Computed values

* bcc W(100)/monoclinic BiVO4(010) interface: r2SCAN+rVV10 with HSE06 band edges (remark: this method failed a lab check: a barrier's change between two metals on one substrate) electron injection barrier 0.475 eV, hole injection barrier 2.66 eV
* Ga–GaAs(110) interface: r2SCAN with HSE06 band edges (remark: this method failed a lab check: a barrier's change between two contacts on one III–V crystal; this method failed a lab check: a barrier's change between two nitrides or other such compounds on Si or Ge) electron injection barrier 0.855 eV, hole injection barrier 0.370 eV; vs expt.: Ga on GaAs: Schottky barrier for electrons 0.59 eV (single crystal, (110) face, in situ cleaved, n-type, UPS), Schottky barrier for holes 0.56 eV (single crystal, (110) face, in situ cleaved, p-type, UPS)
* Ag(110)/Rb2O(110) interface, fit 3: r2SCAN+rVV10 with HSE06 band edges (remark: this method failed a lab check: a barrier's change between two metals on one substrate) electron injection barrier 1.46 eV, hole injection barrier 1.28 eV
* TiN(100)/Cu2CdSnTe4(001) interface: r2SCAN+rVV10 with HSE06 band edges (remark: this method failed a lab check: a barrier's change between two metals on one substrate) electron injection barrier -0.0425 eV, hole injection barrier 0.555 eV
* ScSi–Cd2SeTe(001) interface: r2SCAN with HSE06 band edges (remark: this method failed a lab check: a barrier's change between two contacts on one III–V crystal; this method failed a lab check: a barrier's change between two nitrides or other such compounds on Si or Ge) electron injection barrier -0.201 eV, hole injection barrier 1.30 eV
* Ti(10-10)/GeSe(100) interface: r2SCAN+rVV10 with HSE06 band edges (remark: this method failed a lab check: a barrier's change between two metals on one substrate) electron injection barrier 0.760 eV, hole injection barrier 0.571 eV
* MoP(10-11)/Sm2O2Te(101) interface: r2SCAN+rVV10 with HSE06 band edges (remark: this method failed a lab check: a barrier's change between two metals on one substrate; 4f levels left out) electron injection barrier 0.887 eV, hole injection barrier 1.14 eV
* YGe–SiGe(110) interface: r2SCAN with HSE06 band edges electron injection barrier 0.727 eV, hole injection barrier 0.308 eV
* Ni(111) bonded to HfGeO4(001): r2SCAN+rVV10 with HSE06 band edges electron injection barrier 2.25 eV
* TiAl(101) bonded to YOF(0001): r2SCAN+rVV10 with HSE06 band edges electron injection barrier 2.02 eV
* CuSe2(101)/tetragonal GeO2(100) interface: r2SCAN+rVV10 with HSE06 band edges (remark: this method failed a lab check: a barrier's change between two metals on one substrate) electron injection barrier 0.0214 eV, hole injection barrier 3.73 eV
* WS2 monolayer/PtTe: r2SCAN+rVV10 with HSE06 band edges (remark: this method failed a lab check: a barrier's change between two contacts, against spectra) electron injection barrier 1.02 eV, hole injection barrier 1.05 eV